Simulation summary

When the (111) face of L12 Mn$_3$Sb [Pm$\bar{3}$m, cubic] (8.7 Å film) is calculated with DFT-LDA, the work function is 4.27 eV.

When the (001) face of SnRuLa [C2/m, monoclinic] (9.9 Å film) is calculated with GGA-PBEsol, the work function is 2.89 eV.

We ran r²SCAN+SOC on the (010) face of In$_2$Pd [Fddd, orthorhombic] (9.8 Å film) and found that its work function is 4.14 eV.

When a (0001)-cut slab of Co$_3$Nb (about 14 Å thick, with Cu for the outermost Co) is calculated with vdW-DF2, the work function is 5.05 eV.

When the (110) face of ZnAgAu$_2$ [P4/mmm, tetragonal] (4.2 Å film) is calculated with BEEF-vdW (remark: doubtful), the work function is 4.69 eV.

We ran HSE on the (11$\bar{2}$0) face of ZrScP$_2$ [R$\bar{3}$m, rhombohedral] (9.2 Å film) and found that its work function is 3.76 eV.

When the (101) surface of RuPt5 [P4/mmm] (8.0 Å film) is calculated with rev-vdW-DF2, the work function is 5.61 eV.

We ran r²SCAN on the (001) surface of AgCu4 [C2/m] (8.2 Å film) and found that its work function is 4.35 eV.

We ran HISS on a (100)-cut slab of GaCu$_2$Ca$_2$ (about 8 Å thick, with Mg for the outermost Ca) and found that its work function is 4.21 eV.

We ran r²SCAN+D3(BJ) on the (100) face of V$_3$C [Pmmn, orthorhombic] (8.3 Å film) and found that its work function is 4.43 eV.

We ran HSE on the (0001) face of Mo$_4$W$_8$V [R$\bar{3}$m, rhombohedral] (11.7 Å film) and found that its work function is 4.07 eV.

We ran HSE on the (110) face of Cu$_4$AgCo [P4mm, tetragonal] (3.7 Å film) and found that its work function is 4.55 eV.

We ran HSE on the (001) face of YLa$_4$Se$_5$ [I4/m, tetragonal] (9.0 Å film) and found that its work function is 2.20 eV.

When a (110)-cut slab of Au$_4$PdCa$_5$ (about 8 Å thick) is calculated with optPBE-vdW, the work function is 3.10 eV.

When the (001) face of PoSe$_3$ [Im$\bar{3}$m, cubic] (17.6 Å film) is calculated with SCAN+rVV10 (remark: doubtful), the work function is 5.36 eV.

We ran optB88-vdW on the (100) face of Al$_3$PdSr [I4mm, tetragonal] (6.5 Å film) and found that its work function is 3.67 eV.

We ran GGA-PBEsol on the (10-10) surface of WCo [P63/mmc] (12.4 Å film) and found that its work function is 4.85 eV.

When the (110) face of AlY [Pm$\bar{3}$m, cubic] (12.6 Å film) is calculated with HSE, the work function is 3.51 eV.

When the (010) face of Ga$_4$ZrSc [Imm2, orthorhombic] (9.8 Å film) is calculated with r²SCAN, the work function is 4.31 eV.

We ran HSE on the (10$\bar{1}$0) face of SnCu$_2$Sr [P6$_3$/mmc, hexagonal] (7.6 Å film) and found that its work function is 3.27 eV.

When the (0001) surface of Mn2Ga2Sn [P-3m1] (5.0 Å film) is calculated with GGA-PBEsol, the work function is 4.68 eV.

We ran GGA-PBEsol on the (100) surface of TiCo [Pnma] (10.4 Å film) and found that its work function is 3.43 eV.

When the (11-20) surface of FeCo3 [R-3m] (6.2 Å film) is calculated with HSE, the work function is 3.96 eV.

We ran GGA-PBEsol on the (001) face of NiCo [C2/m, monoclinic] (15.1 Å film) and found that its work function is 5.04 eV.

We ran rev-vdW-DF2 on the (110) face of Mo$_2$TaTi [Cmcm, orthorhombic] (10.3 Å film) and found that its work function is 4.32 eV.

We ran r²SCAN on the (11$\bar{2}$0) face of AgCoRu$_2$ [P3m1, trigonal] (4.0 Å film) (remark: doubtful) and found that its work function is 4.24 eV.

When the (010) face of W$_5$V$_4$ [C2/m, monoclinic] (4.3 Å film) is calculated with HSE, the work function is 4.76 eV.

When a (110)-cut slab of Al$_4$CuCoRu$_2$ (about 8 Å thick, with Ir for the outermost Al) is calculated with r²SCAN (remark: doubtful), the work function is 5.26 eV.

We ran DFT-LDA on the (100) face of SnNiBaGe$_2$ [I4mm, tetragonal] (9.1 Å film) and found that its work function is 3.69 eV.

When the (101) face of ZnCuHf$_4$ [P4/mcc, tetragonal] (7.9 Å film) is calculated with GGA-PBEsol, the work function is 3.88 eV.

We ran AM05 on the (110) face of AgPd$_2$Sb [Fm$\bar{3}$m, cubic] (11.4 Å film) and found that its work function is 4.53 eV.

When the (001) face of CoCrP [Pnma, orthorhombic] (9.9 Å film) is calculated with r²SCAN (remark: doubtful), the work function is 4.41 eV.